MgCd8TeS8 [P-31m], (2-1-12)-oriented surface by DFT (r2SCAN) => surface energy γ 0.33 J/m2
magnesium cadmium arsenide (MgCdAs4) [P2221], (1 1 0)-oriented surface by DFT (r2SCAN) => surface energy γ 0.59 J/m2